First-principles data

We ran PBEsol on Mg₂AsBr (R3m, no. 160) and found that its shear modulus (VRH average) is 9.73 GPa, its E_Hill is 26.15 GPa, its second-order elastic constant C11 is 60.89 GPa, its second-order elastic constant C12 is 37.23 GPa and its second-order elastic constant C13 is 13.99 GPa. When neutral O in an interstitial position in Pb₄SnS₄Te (Cm, no. 8) (pure-element reservoirs, 30-atom supercell) is calculated with MACE-MPA-0 (machine-learned potential), the formation enthalpy is -1.2 eV. We ran HSE06 on a nanosheet of SnPtS₄ (C2/m, no. 12) (3L) and found that its theoretical energy gap is 1.8 eV. We ran LDA on PbSbAsO₆ (P312, no. 149) (remark: doubtful: it includes the strain energy of another functional's geometry) and found that its enthalpy of formation is -1.6 eV atom⁻¹. We ran PBEsol on Pd₃Zn (P6₃/mmc, no. 194) (remark: doubtful) and found that its density of electronic states g(E) within roughly 0.4 eV on either side of the Fermi level is 0.833 states/eV per atom. When the (010) surface of Ta2TiC3 (Immm) (8.9 Å film) is calculated with PBE, the density of electronic states g(E) within roughly 0.2 eV on either side of the Fermi level is 0.258 states/eV per atom. When the (112̄0) facet of SnPbSTe (R3m, no. 160) (8.8 Å slab) is calculated with LDA, the surface energy γ is 0.4 J m⁻². We ran PBEsol on the (010) facet of Pt₃S₂Se₄ (C2/m, no. 12) (22.2 Å slab) and found that its surface energy γ is 1.2 J m⁻². When GeSc₄Te₇ (P3̄m1, no. 164) is calculated with PBE, the lattice constant a is 4.162 Å and the c-axis lattice parameter is 24.64 Å. We ran PBE on the (100) facet of Ba₂PdO₃ (Immm, no. 71) (5.8 Å slab) and found that its average nearest-neighbor distance is 2.187 Å, its vertical distance between the film's topmost and bottommost nuclei is 3.977 Å and its smallest interatomic separation is 2.067 Å. When a nanosheet of CuSbPCl (P3m1, no. 156) (number of layers: 1) is calculated with LDA, the cleaving energy is 0.4 J m⁻². When Ru₃IrO₈ (P2/m, no. 10) is calculated with MS2 (remark: doubtful: it includes the strain energy of another functional's geometry), the enthalpy of formation is -1.1 eV atom⁻¹. We ran PBE on the (110) surface of Au2PbP2 (Cmcm) (6.4 Å film) and found that its average nearest-neighbor distance is 2.435 Å, its vertical distance between the film's topmost and bottommost nuclei is 5.579 Å and its smallest interatomic separation is 2.215 Å. We ran PBE on Sn₂Ge₂CSi₇ (Cm, no. 8) and found that its mean separation ⟨d⟩ between germanium and its 4 closest neighbors is 2.509 Å and its mean separation ⟨d⟩ between carbon and its 4 closest neighbors is 2.067 Å. When the (001) surface of GeSiO4 (P-421m) (16.7 Å film) is calculated with HSE06@PBE, the E_vac − E_CBM is 4.9 eV. Experimentally, SnSe2 (P-3m1) has an electron affinity of 5.18 eV (n-type). When a nanosheet of CdI2-type stannic selenide (5L) is calculated with PBE+D3, the E_vac − E_CBM is 5.3 eV. Experimentally, IrTe2 (P-3m1) has a = 3.93, c = 5.393 Å (CdI2 type) and a density of 10.3 g/cm³ (X-ray density). We ran PBE on CdI2-type iridium ditelluride and found that its lattice constant a is 3.975 Å, its c-axis lattice parameter is 5.509 Å, its density ρ is 9.855 g/cm^3, its average nearest-neighbor distance is 2.670 Å and its smallest interatomic separation is 2.670 Å. In the lab, the (110) surface of InAs (F-43m) shows an electron affinity of 4.9 eV (single crystal, (110) face, photoelectric threshold minus gap). We ran HSE06+D3(BJ) on the (110) facet of cubic indium monoarsenide (F4̄3m, no. 216) (13.1 Å slab) and found that its E_vac − E_CBM is 4.2 eV. When In₅AlPAs₅ (P1, no. 1) is calculated with HSE06@PBE, the theoretical maximum bandgap in the neighbourhood of the Fermi energy is 0.794 eV and the theoretical gap between the highest occupied and lowest unoccupied levels is 0.794 eV. We ran rSCAN on the (11-20) surface of AgAuSSe (R3m) (4.0 Å film) (remark: doubtful: it includes the strain energy of another functional's geometry) and found that its surface energy γ is 0.1 J m⁻². When the (112̄0) facet of CoPtSi₄ (R3̄m, no. 166) (5.8 Å slab) is calculated with PBE, the density of electronic states g(E) within roughly 0.2 eV on either side of the Fermi level is 0.480 states/eV per atom. Measurements on SnSe (Pnma) find a work function of 3.9 eV. We ran HSE03 on the (110) facet of rock-salt stannous selenide (18.9 Å slab) (remark: doubtful: the step to a band edge, which was taken from another method's bands, may not hold here) and found that its work function is 4.3 eV. In the lab, ZrO2 (phase not stated) shows an electron affinity of 2.5 eV. We ran PBE on the (001) surface of monoclinic ZrO2 (P21/c) (10.4 Å film) and found that its E_vac − E_CBM is 3.4 eV. When the (010) facet of lithium selenoindate (LiInSe₂) (Pna2₁, no. 33) (8.4 Å slab) is calculated with r2SCAN, the E_vac − E_CBM is 3.9 eV. When the (100) facet of Sr₂ZrTiO₆ (I4/m, no. 87) (5.7 Å slab) is calculated with MACE-MPA-0+D3(BJ) (machine-learned potential), the surface energy γ is 1.1 J m⁻². When Si substituting for N (site 3 of 3) in Sc5InN6 (P-3m1) (4.17% Si) is calculated with r2SCAN, the lattice constant a is 3.239 Å, the c-axis lattice parameter is 15.85 Å, the average bond length at the dopant site (6 nearest neighbors) is 2.451 Å and the change in cell volume per atom is 2.801 %. When a neutral Al vacancy in yttrium monoaluminate (YAlO₃) (R32, no. 155) (periodic cell with 40 atoms) is calculated with r²SCAN+D3(BJ)-ATM, the total magnetization of the cell is 3 Bohr magnetons and the highest spin moment of any atom is 0.430 Bohr magnetons. When Co2AlSi2 (P-3m1) is calculated with PBEsol, the density of electronic states g(E) within roughly 0.2 eV on either side of the Fermi level is 0.289 states/eV per atom. We ran PBE+D3 on a neutral Br-on-Cl antisite defect in Sr₂H₂ClBr (P4mm, no. 99) (pure-element reservoirs, 24-atom supercell) (remark: doubtful: it includes the strain energy of another functional's geometry) and found that its formation enthalpy is 0.4 eV. When P substituting for N in a sheet of ZrNBr (1 in 8) is calculated with WC (remark: doubtful), the ionization potential is 6.0 eV. We ran PBEsol on the (112̄0) facet of hexagonal yttrium sesquioxide (P3̄m1, no. 164) (3.6 Å slab) and found that its average nearest-neighbor distance is 2.108 Å, its vertical distance between the film's topmost and bottommost nuclei is 2.051 Å and its smallest interatomic separation is 2.084 Å. In experiments on Lu2O3 (cubic, Ia-3), the band gap is 5.8 eV. We ran HSE06@PBE on lutetium sesquioxide (Lu₂O₃) (P3̄m1, no. 164) and found that its theoretical minimum direct band gap is 6.094 eV.